revPBE predicts that Sr4Sn2BiSbP4 [I4mm] has a ΔHf of -0.69 eV per atom. DFT-LDA gives GaCCl [P-3m1] a ΔHf of -0.21 eV per atom. optB86b-vdW gives CaZn2Sb2 [P-3m1] (remark: doubtful: it includes the strain energy of another functional's geometry) a ΔHf of -0.45 eV per atom. MACE-MPA-0 (machine-learned potential) gives CrMo5Si2 [P-4m2] a ΔHf of -0.29 eV per atom. MACE-MPA-0 (machine-learned potential) gives vacancy-ordered double perovskite Rb2SnCl6 a ΔHf of -1.62 eV per atom. In experiments on it, the formation enthalpy is -1529 kJ/mol, or -1.761 eV/atom (single crystal, 298 K). r2SCAN+rVV10 gives Cu3TaSeS3 [R3m] (remark: doubtful: it includes the strain energy of another functional's geometry) a ΔHf of -0.71 eV per atom. PET-OMat-S+D3(BJ) (machine-learned potential) gives In2GaAs3 [Cc] a ΔHf of -0.20 eV per atom. MACE-MPA-0 (machine-learned potential) gives TiMoN2 [P-6m2] a ΔHf of -0.97 eV per atom. PET-OMat-S (machine-learned potential) gives Si3GeSn2 [Imm2] a ΔHf of 0.14 eV per atom. BLYP predicts that V3IrO8 [P2/m] (remark: doubtful: it includes the strain energy of another functional's geometry) has a ΔHf of -2.09 eV per atom. PET-OMat-S (machine-learned potential) predicts that HfTaNbC3 [I4mm] has a ΔHf of -0.74 eV per atom. DFT (PBEsol) gives Ti5CoIn2N2 [I4/mmm] (remark: not the ground state) a ΔHf of -0.85 eV per atom. PET-OMat-S (machine-learned potential) predicts that Y2Sc2Si3 [P-6m2] has a ΔHf of -0.39 eV per atom. DFT (PBE) gives ordered K0.5Na0.5NbO3 [R3] a ΔHf of -2.51 eV per atom. LAK gives ordered NbMoSe0.5S2.5 [Pm] (remark: doubtful: it includes the strain energy of another functional's geometry) a ΔHf of -0.99 eV per atom. r2SCAN+rVV10 predicts that ordered ScIn0.5Ga0.5O3 [R3] has a ΔHf of -2.93 eV per atom.